Calculated properties

With PET-MAD-S 1.6 (machine-learned potential), we obtain for Nb2SrBa3O9 (space group P-3m1, #164) (applied [0001]–[11-20] shear of +2.25%) a strain energy of 1.394 meV/atom and a shear stress σ_s of 1.291 GPa.
Calculations on Sn4Si9C (space group Cm, #8) (-1.6% uniaxial deformation along [001]) with HISS+SOC yield a strain energy of 2.947 meV/atom and a uniaxial tensile stress (negative in compression) of -2.801 GPa.